First-principles data

We ran LDA on r²SCAN+rVV10 geometries on a free-standing (001) slab of polar orthorhombic (Pca21) HfO2 with 6 cation layers (polar axis along c, under -3% biaxial strain, clean surfaces labeled by the as-cut polarization) (remark: not checked against measurements) and found that its energy of the equally strained parent crystal relative to the unstrained bulk monoclinic (P21/c) phase is 100.3 meV per cation.
We ran r²SCAN+rVV10 on a free-standing (011) slab of polar orthorhombic (Pca21) Hf0.5Zr0.5O2 with 8 cation layers (polar axis c, Hf and Zr in alternate planes, at -1.5% biaxial strain, bare, faces named by its polarization as cut) (remark: not checked against measurements) and found that its energy of the equally strained parent crystal relative to the unstrained bulk monoclinic (P21/c) phase is 57.4 meV per cation.
When a free-standing (101) film of 8 cation layers cut from polar orthorhombic (Pca21) ZrO2 (polar axis c, at +1.5% biaxial strain, bare) is calculated with r²SCAN on r²SCAN+rVV10 geometries (remark: not checked against measurements), the energy of the equally strained parent crystal relative to the unstrained bulk monoclinic (P21/c) phase is 61.4 meV per cation.